Measurements on MnBiO3 (monoclinic perovskite, C2) find an ordered moment of 3.2 μB (for Mn, 20 K, neutron powder diffraction). cubic MnBiO3 [Pm-3m] was studied in r²SCAN, where its mean density of states in a window of roughly ±0.2 eV centred on EF equals 0.167 states/eV per atom, its spin polarisation of the electronic states near the Fermi level equals 37.87 % and its maximum atom-resolved spin moment equals 3.401 Bohr magnetons.
Within PET-OMat-S (machine-learned potential), tetragonal TiNi2Al5 [I4/mmm] is found to have a cell volume per atom of 14 Å^3/atom.
Within HSE, monoclinic ZrPd2CoSi4 [Pm] is found to have a computed Eg of 0.0 eV.
Within PET-OMat-S (machine-learned potential), rhombohedral Fe2Co2Al [R-3m] (remark: without LO-TO splitting) is found to have a highest optical phonon frequency at Γ of 343 1/cm.